At the DFT-r2SCAN level, a (101) slab of orthorhombic TmMnSi (thulium manganese silicide) (Pnma, No. 62) shows a surface energy of 1.44 J/m².

At the r2SCAN+rVV10 level, a (01$\bar{1}$4) slab of trigonal Cd$_{3}$Se$_{2}$S (P3m1, No. 156) shows a surface energy of 0.50 J/m².

At the r2SCAN+rVV10 level, a (010) slab of euclase (BeAlSiO$_{4}$(OH)) shows a surface energy of 0.88 J/m².

According to r2SCAN+rVV10, the (01-12) surface of CaMg3(CO3)4 (R32) has a surface energy of 0.95 J/m².

According to r2SCAN+rVV10, a (11$\bar{1}$) slab of triclinic PdSe$_{2}$I$_{6}$ (P$\bar{1}$, No. 2) has a surface energy of 0.22 J/m².

At the DFT-r2SCAN level, the (11-2) surface of Mg2TeO5 (C2/c) shows a surface energy of 1.20 J/m².

According to DFT-r2SCAN, a (110) slab of monoclinic BaBS$_{3}$ (P2$_{1}$/c, No. 14) has a surface energy of 0.33 J/m².

According to DFT-r2SCAN, a (100) slab of L10 TiGa (P4/mmm, No. 123) has a surface energy of 1.91 J/m².

According to DFT-r2SCAN, a (201) slab of tetragonal Ti-Fe-Ni compound TiFeNi$_{14}$ (P4/mmm, No. 123) has a surface energy of 2.43 J/m².

According to r2SCAN+rVV10, the (111) surface of Au2BrCl3 (P-1) has a surface energy of 0.21 J/m².

At the DFT-PBEsol level, a (110) slab of cubic Ti$_{3}$Zn$_{2}$N (titanium zinc nitride) (P4$_{1}$32, No. 213) shows a surface energy of 2.16 J/m².

At the r2SCAN+rVV10 level, a (112) slab of tetragonal SrS$_{2}$ (strontium sulfide) (I4/mcm, No. 140) shows a surface energy of 0.72 J/m².

According to DFT-r2SCAN, a (01$\bar{1}$) slab of triclinic Ti$_{15}$VO$_{24}$ (titanium vanadium oxide) (P1, No. 1) has a surface energy of 1.45 J/m².

According to DFT-r2SCAN, a (111) slab of orthorhombic Ru-Pd-Ga compound Ru$_{3}$PdGa$_{4}$ (Pmmm, No. 47) has a surface energy of 1.92 J/m².

At the DFT-r2SCAN level, a (111) slab of cubic Sc-Au-Al compound ScAu$_{2}$Al (Fm$\bar{3}$m, No. 225) shows a surface energy of 1.24 J/m².

According to DFT-r2SCAN, a (011) slab of orthorhombic Co$_{2}$GeP (Pmn2$_{1}$, No. 31) (no spin) has a surface energy of 1.88 J/m².

At the DFT-r2SCAN level, a (110) slab of tetragonal Co$_{9}$Ge$_{4}$B$_{2}$ (I$\bar{4}$2m, No. 121) shows a surface energy of 1.58 J/m².

At the DFT-r2SCAN level, a (114) slab of tetragonal Fe-Ni-Al compound Fe$_{3}$Ni$_{4}$Al (I4/mmm, No. 139) shows a surface energy of 2.09 J/m².

At the r2SCAN+U level, a (2$\bar{1}$$\bar{1}$3) slab of rhombohedral FeInF$_{6}$ (iron indium fluoride) (R$\bar{3}$, No. 148) shows a surface energy of 0.61 J/m².

At the r2SCAN+rVV10 level, a (31$\bar{1}$) slab of monoclinic Li$_{2}$CaI$_{4}$ (lithium calcium iodide) (C2/m, No. 12) shows a surface energy of 0.22 J/m².

At the r2SCAN+U level, a (010) slab of wolframite-type NiMoO$_{4}$ shows a surface energy of 0.72 J/m².

At the DFT-r2SCAN level, a (100) slab of half-Heusler ZrPtSn shows a surface energy of 1.94 J/m².

At the DFT-r2SCAN level, the (1-11) surface of MgMn8Si10O30 (P1) shows a surface energy of 0.86 J/m².

According to DFT-r2SCAN, the (101) surface of MoNi4As2 (P42/mnm) (no spin) has a surface energy of 1.09 J/m².

According to DFT-r2SCAN, the (114) surface of TaCo2Al5 (I4/mmm) (no spin) has a surface energy of 2.03 J/m².

According to r2SCAN+D4, a (101) slab of monoclinic C$_{4}$S$_{2}$F$_{12}$ (P2$_{1}$/c, No. 14) has a surface energy of 0.08 J/m².

At the DFT-PBEsol level, a (110) slab of tetragonal HfVGe (hafnium vanadium germanide) (I4/mmm, No. 139) shows a surface energy of 2.24 J/m².

At the DFT-r2SCAN level, a (170) slab of orthorhombic Nb$_{2}$B$_{3}$ (niobium boride) (Cmcm, No. 63) shows a surface energy of 2.67 J/m².

At the r2SCAN+rVV10 level, a (110) slab of tetragonal Ca$_{3}$BN$_{3}$ (P4/mmm, No. 123) shows a surface energy of 0.83 J/m².

According to DFT-r2SCAN, a (10$\bar{1}$1) slab of hexagonal Nb-Cu compound NbCu$_{2}$ (P6/mmm, No. 191) has a surface energy of 2.18 J/m².

According to DFT-r2SCAN, a (01$\bar{1}$5) slab of rhombohedral CdGaPS (R3m, No. 160) (remark: may be polar) has a surface energy of 0.85 J/m².

At the DFT-r2SCAN level, the (100) surface of Fe13Co3 (P4/mmm) shows a surface energy of 2.65 J/m².